Calculated properties

- reaction Mo(CH2CHCH2)Cp(CO)2* → Mo(CH2CCH2)Cp(CO)2* + H* on Mo(321) precovered with 10.8 NH per nm², surface cell area 1.67 nm²: harmonic transition-state theory on rev-vdW-DF2 (remark: this method missed its lab check on clean surfaces' barriers; an adsorbed state may be short-lived; it may split as it lands; may be too fast, as any rise to the separated fragments isn't counted) log10(kf/s⁻¹) at 200 °C 2.0, log10(kf/s⁻¹) at 300 °C 3.8, log10(kf/s⁻¹) at 400 °C 5.1
- decomposition of CH3CH(CH3)OH* to CH3CH(CH3)O* + H* over Ir(111) in the presence of coadsorbed cyclopentadienyl (Cp) at 1.9 nm⁻², surface cell area 1.61 nm²: harmonic transition-state theory on RPBE//rev-vdW-DF2 (remark: the layer has a lower arrangement that the search missed; may be too fast, as any rise to the separated fragments isn't counted; the reactant is unbound in this method, so this means little) log10(kf/s⁻¹) at 200 °C 7.1, log10(kf/s⁻¹) at 300 °C 8.0, log10(kf/s⁻¹) at 400 °C 8.6
- dissociation of adsorbed Ru(tmm)(CO)3 into adsorbed Ru(CO)3 and adsorbed tmm on Ru(10-15) bearing 8.9 O atoms per nm², 1.69 nm² cell, tmm: trimethylenemethane: harmonic transition-state theory on r2SCAN+rVV10//rev-vdW-DF2 (remark: the same calculation in rev-vdW-DF2 missed its lab check on clean surfaces' barriers; the layer rearranges into a higher form than its reference, and a lower one may exist; an adsorbed state may be short-lived; the layer has a lower arrangement that the search missed; the search may have missed a lower arrangement of the layer; may be too fast, as any rise to the separated fragments isn't counted) log10(kf/s⁻¹) at 200 °C 1.7, log10(kf/s⁻¹) at 300 °C 3.9, log10(kf/s⁻¹) at 400 °C 5.4
- H loss from CH3OH* to give CH2OH* and H* on the Si-terminated (210) facet of HfSi (axis convention b < c < a): harmonic transition-state theory on optB88-vdW//rev-vdW-DF2 (remark: the same calculation in rev-vdW-DF2 missed its lab check on barriers) log10(kf/s⁻¹) at 200 °C -1.5, log10(kf/s⁻¹) at 300 °C 0.8, log10(kf/s⁻¹) at 400 °C 2.5, log10 of the reverse rate constant in s⁻¹ at 300 °C, per site at unit coverages 7.4, reactive sticking coefficient at 300 °C (log10) -5.3
- dissociation of adsorbed SiH3N(CH3)2 into adsorbed N(CH3)2 and SiH3 on the Si-terminated (112) surface of tetragonal MoSi2 carrying 5.6 I atoms per nm², surface cell area 1.24 nm²: harmonic transition-state theory on optB88-vdW//rev-vdW-DF2 (remark: the same calculation in rev-vdW-DF2 missed its lab check on clean surfaces' barriers; the surface itself rearranges; the layer rearranges into a higher form than its reference, and a lower one may exist; the search may have missed a lower arrangement of the layer; may be too fast, as any rise to the separated fragments isn't counted) log10(kf/s⁻¹) at 200 °C -1.4, log10(kf/s⁻¹) at 300 °C 1.1, log10(kf/s⁻¹) at 400 °C 2.8, base-10 logarithm of the reaction probability per incident gas molecule at 300 °C, if not blocked by the layer -15.0
- AlCl3F* → AlCl2F* + Cl* over the clean Al-terminated D023-ZrAl3(110) surface: harmonic transition-state theory on RPBE//rev-vdW-DF2 (remark: no saddle, as the path falls straight to the products) log10(kf/s⁻¹) at 200 °C 13.0, log10(kf/s⁻¹) at 300 °C 13.1, log10(kf/s⁻¹) at 400 °C 13.1, log10 of the reverse rate constant in s⁻¹ at 300 °C, per site at unit coverages 7.4
- the reaction CH2CCHCC* → CHCCHCC* + H* on Al-terminated NiAl(100): harmonic transition-state theory on rev-vdW-DF2 (remark: this method missed its lab check on barriers) log10(kf/s⁻¹) at 200 °C 5.6, log10(kf/s⁻¹) at 300 °C 7.0, log10(kf/s⁻¹) at 400 °C 8.0, log10 of the reverse rate constant in s⁻¹ at 300 °C, per site at unit coverages 2.7
- the reaction HfI4* → HfI3* + I* on Hf/N-terminated HfN(100): harmonic transition-state theory on RPBE//rev-vdW-DF2 log10(kf/s⁻¹) at 200 °C 6.1, log10(kf/s⁻¹) at 300 °C 7.3, log10(kf/s⁻¹) at 400 °C 8.1, log10 of the reverse rate constant in s⁻¹ at 300 °C, per site at unit coverages 8.0, reactive sticking coefficient at 300 °C (log10) 0.0